{"formula": "Mg₄In₄Sn", "sg": "#139", "case": "(001) face, 6.6 Å film", "xc": "DFT (r2SCAN)", "work function [eV]": 4.04}